compound, case, functional, smallest bond length r(Ti–O) to a ligand carboxyl group [Å], max r(Ti–O) for bound carboxyl O [Å], shortest Ti–O(hydroxide) distance [Å], longest Ti–OH bond [Å]
[Ti(C2H3O2)2(OH)3]⁻ dissolved in water, "distorted octahedral, singlet, ligand bound by 3 carboxyl O; ligand, in any protonation state: acetate", B3LYP-D4/C-PCM with no outer waters, 2.096, 2.201, 1.818, 1.863